Computed values

amorphous InGaZnO4 (cooled at 3 K/ps), O atom (bonded to 2 In and 1 Ga; 2.42 Å from the defect) at interstitial H (charge +1; as a hydroxyl; nearest metals In at 2.5 Å, In at 2.7 Å, In at 2.7 Å, Zn at 2.7 Å and Ga at 2.7 Å) by HSE06 on r2SCAN geometries (remark: such values missed their lab check; a learned potential made the glass) -> ¹⁷O quadrupole coupling constant (C_Q) 5.28 MHz